Simulation summary

With PBEsol, we obtain for Zr2NH2 (P-3m1) an electrical resistivity of a square nanowire 8 nm wide at room temperature of 24.5 micro-ohm cm.
With PBEsol, we obtain for Zr2BSe MAX phase an electrical resistivity of a square nanowire 8 nm wide at room temperature of 36.1 micro-ohm cm.
With PBEsol, we obtain for intermetallic La2Ni2Sn (Immm) an electrical resistivity of a square nanowire 8 nm wide at room temperature of 70.1 micro-ohm cm.
With PBEsol, we obtain for CuS (P-3m1) an electrical resistivity of a square nanowire 8 nm wide at room temperature of 39.5 micro-ohm cm.